DFT results

r2SCAN meta-GGA gives O₈PVY₂ in I4̄m2 a mean Y on-site force constant of 228 N/m, a mean V on-site force constant of 846 N/m, a mean P on-site force constant of 972 N/m and a mean O on-site force constant of 291 N/m. r2SCAN meta-GGA gives GeMg₄Sn in R3̄m (300 K) a median MFP of heat-carrying phonons of 23 nm, a median velocity of the phonons responsible for heat conduction of 2.6 km/s and a thermal-conductivity-weighted median phonon lifetime of 9.5 ps.